Computed values

isolated slab with 8 metal-atom layers built from bulk ferroelectric Pca21 HfO2 in the (011) orientation, polar axis [001], H2O-covered surfaces (1 H2O/37 Å² each) | r²SCAN+rVV10 (remark: not checked against measurements) | mean bond length in cation layer 7 (counted from the polarization's positive face) 2.122 Å | mean bond length in cation layer 8 (counted from the polarization's positive face) 2.087 Å